First-principles data

formula & space group & method & remark & result \\
\hline
PrRhGe3 & No. 107 & r2SCAN & 4f moments left out & magnetic moment 0.00 μB/atom \\
Zr5H8 & No. 87 & r2SCAN & - & density 5.66 g/cm³; energy above competing phases 4 meV/atom; cohesive energy 4.21 eV/atom; states at Fermi level 0.24 per eV per atom \\